Q: What does RPBE ΔSCF on r2SCAN+rVV10 geometries give for a surface W atom (bonded to 10 W, and to Mo and Cl of the adsorbate; 0.1 Å above the adsorbate-free surface's top heavy atom; one of 4 alike) beside the adsorbed product of the step MoCl4* → MoCl3* + Cl* (earlier: MoCl5 dissociates at its bond to Cl) on W(110) (clean surface) (coverage 0.88 per nm²) (remark: its lab check passed, but had no case like this; the product may have lower forms)?
A: The core-level W 4f7/2 binding energy (from the Fermi level, calibrated to one measured line) is 31.34 eV and the core-level W 4f7/2 binding-energy shift (relative to the substrate's own line) is -0.05 eV.